According to rev-vdW-DF2, an ordered monolayer of the amine C10H6F17N (R-NH2 → RNH2*, R = 1H,1H,2H,2H-perfluorodecyl) on (111) face of bare copper (Γ = 3.64 molecules nm⁻², 2/cell) (remark: this kind of calculation missed its lab check) has a film thickness from the topmost atom of the uncoated substrate to the topmost atom of the monolayer, ignoring hydrogen of 14.4 Å. According to rev-vdW-DF2, an ordered monolayer of the amine C8H19N (R-NH2 → RNH2*, R = octyl) on pristine m-HfO2(001) (Γ = 2.53 molecules nm⁻², 2/cell) (remark: this kind of calculation missed its lab check; includes a rearrangement of the surface) has a film thickness from the topmost atom of the uncoated substrate to the topmost atom of the monolayer, ignoring hydrogen of 5.8 Å. According to rev-vdW-DF2, an ordered monolayer of the sulfonic acid C18H38O3S (R-SO3H → RSO3* + ½ H2, R = octadecyl) on (110) face of bare molybdenum (Γ = 3.58 molecules nm⁻², 1/cell) (remark: this kind of calculation missed its lab check) has a film thickness from the topmost atom of the uncoated substrate to the topmost atom of the monolayer, ignoring hydrogen of 17.5 Å.